transition-state theory on PBEsol with r²SCAN+rVV10's prefactor predicts that an isolated Al atom adsorbed at the B-type ledge of Ag(111) (triangular microfacet geometry) (remark: the same calculation in r2SCAN+rVV10 missed its lab check on barriers; the adatom is metastable, as it's lower once it enters or rearranges the surface; only a scale, as the barrier is under 3 kT) has an intralayer hop rate per path on the terrace, 25 °C of 3.6e+11 s⁻¹, an intralayer hop rate per path on the terrace, 100 °C of 5.4e+11 s⁻¹, an intralayer hop rate per path on the terrace, 250 °C of 8.4e+11 s⁻¹ and an intralayer hop rate per path on the terrace, 400 °C of 1.1e+12 s⁻¹.
transition-state theory on PBEsol gives a single Au atom adsorbed at an A-type, square-microfaceted step of Pd(111) (remark: the same calculation in r2SCAN+rVV10 missed its lab check on barriers) an intralayer hop rate per path on the terrace, 25 °C of 9.1e+09 s⁻¹ and an intralayer hop rate per path on the terrace, 100 °C of 2.4e+10 s⁻¹.
transition-state theory on RPBE with PBEsol's prefactor gives a single Sn adatom at an A step (with a square microfacet) of Ru(0001) (remark: the same calculation in r2SCAN+rVV10 missed its lab check on barriers; only a scale, as the barrier is under 3 kT) an intralayer hop rate per path on the terrace, 250 °C of 1.1e+11 s⁻¹ and an intralayer hop rate per path on the terrace, 400 °C of 1.9e+11 s⁻¹.
transition-state theory on RPBE predicts that a single Al adatom at a close-packed step of fcc Co(100) (remark: the same calculation in r2SCAN+rVV10 missed its lab check on barriers) has an intralayer hop rate per path on the terrace, 25 °C of 57000 s⁻¹, an intralayer hop rate per path on the terrace, 100 °C of 2.3e+06 s⁻¹, an intralayer hop rate per path on the terrace, 250 °C of 1.5e+08 s⁻¹ and an intralayer hop rate per path on the terrace, 400 °C of 1.6e+09 s⁻¹.
transition-state theory on r²SCAN+rVV10 predicts that a lone gold adatom at a close-packed Au(100) step (remark: this method missed its lab check on barriers) has an intralayer hop rate per path on the terrace, 25 °C of 11 s⁻¹, an intralayer hop rate per path on the terrace, 100 °C of 2000 s⁻¹, an intralayer hop rate per path on the terrace, 250 °C of 790000 s⁻¹ and an intralayer hop rate per path on the terrace, 400 °C of 2.1e+07 s⁻¹.
transition-state theory on r²SCAN+rVV10 with RPBE's prefactor predicts that a lone Au adatom at a step of Ni(100) whose edge runs along a close-packed row (remark: this method missed its lab check on barriers) has an intralayer hop rate per path on the terrace, 25 °C of 160 s⁻¹, an intralayer hop rate per path on the terrace, 100 °C of 17000 s⁻¹, an intralayer hop rate per path on the terrace, 250 °C of 3.3e+06 s⁻¹ and an intralayer hop rate per path on the terrace, 400 °C of 6.1e+07 s⁻¹.
transition-state theory on RPBE with PBEsol's prefactor predicts that a lone Ni adatom at a step of Ta(110) whose edge runs along a close-packed row (remark: the same calculation in r2SCAN+rVV10 missed its lab check on barriers) has an intralayer hop rate per path on the terrace, 25 °C of 15000 s⁻¹, an intralayer hop rate per path on the terrace, 100 °C of 620000 s⁻¹, an intralayer hop rate per path on the terrace, 250 °C of 4.4e+07 s⁻¹ and an intralayer hop rate per path on the terrace, 400 °C of 4.6e+08 s⁻¹.